First-principles data

Ti₂Mn₃Fe (R-3m, No. 166) by DFT-r2SCAN -> formation energy -0.10 eV/atom